Formula  Case  Method  Remark  Result
amorphous InGaZnO4 of low density (5.53 g/cm³)  O atom (bonded to 1 In, 1 Ga and 2 Zn; to 1 In, 2 Ga and 2 Zn without the defect; 3.99 Å from the defect) at an O vacancy (charge +2; the missing O was bonded to 3 In; nearest metals In at 2.3 Å, In at 2.4 Å, In at 3.0 Å, Ga at 3.5 Å and In at 3.6 Å)  r²SCAN  not checked against measurements; a learned potential made the glass; includes a lasting rearrangement of the glass; without the cell's charged background, about 0.2 eV higher per unit of positive charge; with the core hole its sign may differ  initial-state O 1s binding energy relative to the average for oxygen in the defect-free film 0.06 eV; initial-state ΔBE(O 1s) vs. the same atom without the defect -0.07 eV
OH-terminated α-cristobalite SiO<sub>2</sub>(101), 4.9 single SiOH/nm²  reaction O-TaCl4* + BEt3 → O-TaEtCl3* + BEt2Cl (ligand swap with a co-reactant; following O-H* + TaCl5 → O-TaCl4* + HCl; the grafted Ta is bonded to one O and one OH of the surface), periodic surface cell, 1.63 nm²  r2SCAN+rVV10  -  zero-point correction to E<sub>a</sub> from the adsorbed state -0.07 eV; zero-point correction to E<sub>TS</sub>, with the separated reactants as the zero of energy -0.07 eV; ZPE correction to the adsorption energy of the unreacted adsorbed state 0.00 eV; ΔZPE of reaction (separated reactants → separated products) -0.06 eV